Computed values

[SevenNet-l3i5 (machine-learned potential)] Y-Ni-Zn compound YNi2Zn4 (space group I4/mmm): volume per atom = 15 A^3/atom
[DFT-r2SCAN] Li2Rb2SeTe (space group P4mm): theoretical energy band gap = 2.8 eV
[DFT-PBEsol] TiBaAsPS8 (space group P3): effective mass of electrons = 0.97 m0
[B3LYP] sodium yttrium ruthenium hydride NaYRuH6 (space group F-43m): theoretical energy band gap = 4.4 eV
[rVV10] NbOClBr2 (space group C2): K0 = 21 GPa
[SevenNet-0 (machine-learned potential)] Ca-Ni compound CaNi (space group P6_3/mmc) (remark: without LO-TO splitting): ω_max(Γ) = 209 1/cm
[r2SCAN+D3(BJ)] Sb3InSe2S2Te2 (space group Cm): D_calc = 5.795 g/cc, mean nearest-neighbour (NN) spacing = 2.763 Å, lattice parameter along the a axis = 19.54 Å, unit-cell parameter b = 4.035 Å, unit cell dimension c = 7.006 Å, lattice angle β of the conventional cell = 96.55 °
[DFT-PBEsol] zinc cadmium telluride ZnCd2Te3 (space group P3m1): volume per atom = 32 A^3/atom
[rev-vdW-DF2] hafnium tantalum indium carbide Hf2TaInC (space group P4/mmm) (remark: doubtful: it includes the strain energy of another functional's geometry): formation energy per atom = -0.4 eV atom⁻¹
[HSE06+D3(BJ)] 1T-titanium diselenide, under uniaxial strain of +2.4% in the [11-20] direction: DOS within ~0.2 eV of EF = 0.085 states/eV per atom
[HSE03] MgYInCu (space group F-43m), on the lattice of MgYAgCu: DOS within ~0.2 eV of EF = 0.300 states/eV per atom, average vF = 8.455 10⁵ m/s
[DFT (LDA)] molybdenum zinc antimonide MoZnSb (space group I4mm): DOS within ~0.2 eV of EF = 0.814 states/eV per atom, average vF = 2.650 10⁵ m/s
[WC] V3W2Al (space group P4/mmm): volume per atom = 14 A^3/atom
[DFT-PBEsol] CuInGeS4 (space group I-4), +3% biaxial strain in the (100) plane: theoretical energy band gap = 1.0 eV
[PET-OMat-S+D3(BJ) (machine-learned potential)] potassium thorium iodide K2ThI6 (space group P-31m): volume per atom = 47 A^3/atom
[DFT-HSE06] SiC (space group P42/mnm), +1.6% biaxial strain in the (001) plane: theoretical direct gap Eg,dir = 4.097 eV [experiment: unstrained SiC (cubic, F-43m): smallest direct gap 6.0 eV (300 K)]